Calculated properties

According to r2SCAN, with faces that a learned potential relaxed and DFT didn't, Ba4Sr5Mn8TiO27 in R3m has a formation energy of a 5 nm nanoparticle from MLIP-relaxed slabs (no DFT relaxation) of -2.574 eV atom⁻¹.